DFT results

Q: What does DFT-LDA give for Na3Hg (space group Fm-3m) (at 3 GPa)?
A: The DOS within ~0.2 eV of E_F is 0.388 states/eV per atom and the average electron speed at the Fermi level is 8.429 10⁵ m/s.

Task: estimate the GGA-PBEsol result for WMoN2 (space group P-3m1) (+1% biaxial strain in the (0001) plane, other dimensions held).
Answer: DOS within ~0.2 eV of E_F 0.438 states/eV per atom, average electron speed at the Fermi level 7.324 10⁵ m/s, strain-induced change in total energy 5.114 meV atom⁻¹ and ⟨σ_∥⟩ (tension positive) 8.252 GPa

Task: estimate the GGA-PBEsol result for Zr2Ga (space group I4/mcm).
Answer: DOS within ~0.2 eV of E_F 0.927 states/eV per atom and melting point 1638 K

Q: What does RPBE give for HfWO4 (space group P4/mmm) (biaxially strained by +3% in the (110) plane)?
A: The DOS within ~0.2 eV of E_F is 0.946 states/eV per atom, the strain-induced change in total energy is 29.79 meV atom⁻¹ and the ⟨σ_∥⟩ (tension positive) is 15.08 GPa.

Task: estimate the GGA-PBE result for AlCu (space group R-3m) (+2.4% strain applied along the [0001] axis).
Answer: DOS within ~0.2 eV of E_F 0.306 states/eV per atom and average electron speed at the Fermi level 9.257 10⁵ m/s

Q: What does r2SCAN+rVV10 give for Pd3IrPt2Ge3 (space group Pm) ((010) in-plane biaxial strain of +3%, no out-of-plane cell relaxation)?
A: The DOS within ~0.2 eV of E_F is 0.310 states/eV per atom.

Q: What does MS2 give for rocksalt silver fluoride (space group Fm-3m) (remark: doubtful)?
A: The DOS within ~0.2 eV of E_F is 0.174 states/eV per atom.

Q: What does GGA-PBEsol give for ScNbC2 (space group R-3m) (biaxially strained by -1% in the (11-20) plane)?
A: The DOS within ~0.2 eV of E_F is 0.159 states/eV per atom, the average electron speed at the Fermi level is 5.285 10⁵ m/s, the strain-induced change in total energy is 3.911 meV atom⁻¹ and the ⟨σ_∥⟩ (tension positive) is -5.368 GPa.

Task: estimate the RPBE result for MoAl (space group Cmmm).
Answer: DOS within ~0.2 eV of E_F 0.597 states/eV per atom and average electron speed at the Fermi level 6.313 10⁵ m/s

Q: What does GGA-PBE give for hexagonal tungsten mononitride (space group P-6m2)?
A: The DOS within ~0.2 eV of E_F is 0.500 states/eV per atom and the average electron speed at the Fermi level is 7.180 10⁵ m/s.

Q: What does GGA-PBE give for copper gallium oxide (space group P3m1) (at 4 GPa) (remark: doubtful: the average over energy may be far from the value at the Fermi level itself, and can even change the other way)?
A: The DOS within ~0.2 eV of E_F is 0.414 states/eV per atom.

Task: estimate the GGA-PBE result for C15 LaPt2.
Answer: DOS within ~0.2 eV of E_F 0.384 states/eV per atom

Task: estimate the DFT-LDA result for a sheet of ZrVP2Cl2 (on the lattice of ZrVAs2Cl2).
Answer: DOS within ~0.2 eV of E_F 0.727 states/eV per atom, spin polarization around the Fermi energy 55.41 % and maximum local spin moment 0.686 μ_B

Task: estimate the rSCAN result for BaZrTe3 (space group P63/mmc).
Answer: DOS within ~0.2 eV of E_F 0.345 states/eV per atom

Q: What does AM05 give for Hf3Zr2N5 (space group C2/m) (-3% strain applied along the [100] axis)?
A: The DOS within ~0.2 eV of E_F is 0.307 states/eV per atom.

Q: What does optB86b-vdW give for Cu2AuSn (space group Fm-3m) (cell parameters taken from Cu2NiSn)?
A: The DOS within ~0.2 eV of E_F is 0.209 states/eV per atom and the average electron speed at the Fermi level is 12.51 10⁵ m/s.

Task: estimate the r²SCAN result for Pt2Ge (space group P63/mmc).
Answer: DOS within ~0.2 eV of E_F 0.443 states/eV per atom

Q: What does GGA-PBEsol give for MoCrNi2 (space group P4/mmm) (remark: doubtful)?
A: The DOS within ~0.2 eV of E_F is 1.269 states/eV per atom and the average electron speed at the Fermi level is 2.757 10⁵ m/s.

Task: estimate the PW91 result for Si2CGe (space group Pmn21).
Answer: DOS within ~0.2 eV of E_F 0.125 states/eV per atom

Task: estimate the GGA-PBEsol result for LiYAgP2 (space group Pmmm) (-1% strain applied along the [010] axis).
Answer: DOS within ~0.2 eV of E_F 0.406 states/eV per atom, strain-induced change in total energy 0.809 meV atom⁻¹ and tension-positive uniaxial stress -1.317 GPa

Task: estimate the GGA-PBE result for Sr2Cu2SiGe (space group Pmm2) (biaxially strained by -2% in the (001) plane).
Answer: DOS within ~0.2 eV of E_F 0.594 states/eV per atom

Task: estimate the GGA-PBE result for Ti2Nb2Co5Ni (space group P4/mmm) (+1.5% strain applied along the [110] axis).
Answer: DOS within ~0.2 eV of E_F 1.089 states/eV per atom, spin polarization around the Fermi energy 13.75 %, maximum local spin moment 1.131 μ_B, strain-induced change in total energy 1.827 meV atom⁻¹ and tension-positive uniaxial stress 2.911 GPa

Task: estimate the GGA-PBEsol result for Hf2GeSiSe2 (space group P-4m2) (on the lattice of Hf2GeSiTe2).
Answer: DOS within ~0.2 eV of E_F 0.142 states/eV per atom

Q: What does rev-vdW-DF2 give for InAl (space group Cmmm)?
A: The DOS within ~0.2 eV of E_F is 0.459 states/eV per atom and the average electron speed at the Fermi level is 14.55 10⁵ m/s.